Calculations on a 2D form of Si2Se (Cmcm) (1 ML) with rVV10 yield an E_form of -0.08 eV/atom.
Calculations on P substituting for S in RbEuS2 (R-3m) (1 in 14) with PBEsol yield a lattice constant a of 4.141 Å, a unit-cell parameter c of 22.56 Å, a mean dopant-site bond length (CN = 3) of 2.847 Å and a per-atom volume change ΔV/V0 of 0.625 %.
With SOGGA, we obtain for N_i^{0} in Rh3W (C2/m) (Rh-rich limit, 32-atom supercell) (remark: doubtful: it includes the strain energy of another functional's geometry) a defect formation enthalpy ΔHf of 0.59 eV.
Calculations on V_Si^{0} (8-fold site) in Co6TiSi5 (P2/m) (calculated in a cell of 48 atoms) with PBEsol yield a DOS within ~0.4 eV of EF of 0.694 states/eV per atom, a degree of spin polarisation around EF of 2.70 % and a largest atomic spin magnetic moment of 0.479 μB.